At the GGA-PBEsol level, a two-dimensional crystal of Mo4Se3STe4 (remark: doubtful: the cell and its end members may not have kept one structure) shows an enthalpy of mixing from the two-dimensional end members MoSeTe and MoSTe of the same structure type of -2.085 meV atom⁻¹.

At the PET-MAD-S 1.6 (machine-learned potential) level, a two-dimensional crystal of Mo3Se2STe3 (remark: doubtful: the cell and its end members may not have kept one structure) shows an enthalpy of mixing from the two-dimensional end members MoSeTe and MoSTe of the same structure type of -5.208 meV atom⁻¹.